Calculated properties

H-covered Ru(0001) (θ = 1 ML, fcc sites), surface Ru atom (bonded to 2 H and 9 Ru; level with the adsorbate-free surface's top heavy atom; one of 3 alike) beside reacted Mo(NtBu)2(NMe2)2 (turned into C12H31MoN4 (with H from the slab, with no bond to the surface)), coverage 0.63 per nm² / RPBE ΔSCF on r²SCAN+rVV10 geometries (remark: its lab check passed, but had no case like this; other products may be lower) / E_B(Ru 3d5/2) (E_F = 0, calibrated to one experimental line): 279.72 eV / Ru 3d5/2 BE shift from the substrate signal: -0.27 eV